an O vacancy in amorphous In-Ga-Zn oxide (In:Ga:Zn = 2:1:2), 161-atom sample no. 7, Fermi level at the conduction band minimum, against ½O2; HISS (remark: a learned potential made the glass; not checked against measurements); E_f at the most stable site (q = +2) 2.57 eV
H_i in a-In-Ga-O (In:Ga = 2:1), 180-atom sample no. 7, Fermi level at the conduction band minimum, against ½H2; hybrid DFT (HSE06) (remark: a learned potential made the glass; not checked against measurements); defect formation energy at the lowest-energy site (q = -1, OH beside two trapped electrons) 0.60 eV
H_i in a-In-Sn-O (In:Sn = 5:1), 155-atom sample no. 3, Fermi level at the conduction band minimum, against ½H2; DD-PBE0 (remark: a learned potential made the glass; not checked against measurements); E_f at the most stable site (q = +1) -1.47 eV; formation energy at the most stable site in charge state -1 (hydride only at charge -1) 0.75 eV
H interstitial in 2:2:1 (In:Ga:Zn) amorphous In-Ga-Zn oxide, 168-atom sample no. 2, Fermi level at the conduction band minimum, against ½H2; hybrid DFT (HSE06) (remark: a learned potential made the glass; not checked against measurements; includes a lasting rearrangement of the glass); defect formation energy at the lowest-energy site (q = -1, OH beside two trapped electrons) -0.10 eV
interstitial H in amorphous Sn-Zn oxide (Sn:Zn = 1:1), 155-atom sample no. 5, Fermi level at the conduction band minimum, against ½H2; HISS (remark: a learned potential made the glass; not checked against measurements); E_f at the most stable site (q = +1) -0.82 eV; formation energy at the most stable site in charge state -1 (hydride only at charge -1) 0.48 eV
H_i in a-In-Ge-O (In:Ge = 5:1), 155-atom sample no. 4, Fermi level at the conduction band minimum, against ½H2; hybrid DFT (HSE06) (remark: a learned potential made the glass; not checked against measurements; the trap may ionise in a larger cell; includes a lasting rearrangement of the glass); defect formation energy at the lowest-energy site (q = -1, OH beside two trapped electrons) -0.14 eV
H interstitial in 1:1:1 (In:Sn:Zn) amorphous In-Sn-Zn oxide, 150-atom sample no. 5, Fermi level at the conduction band minimum, against ½H2; DD-PBE0 (remark: a learned potential made the glass; not checked against measurements); E_f at the most stable site (q = +1) -1.18 eV; formation energy at the most stable site in charge state -1 (hydride only at charge -1) 0.25 eV
interstitial H in amorphous In-Hf-Zn oxide (In:Hf:Zn = 3:1:2), 145-atom sample no. 2, Fermi level at the conduction band minimum, against ½H2; DD-PBE0 (remark: a learned potential made the glass; not checked against measurements); E_f at the most stable site (q = +1) -0.47 eV; formation energy at the most stable site in charge state -1 (hydride only at charge -1) 0.32 eV; defect formation energy at the lowest-energy site (q = -1, OH beside two trapped electrons) 0.22 eV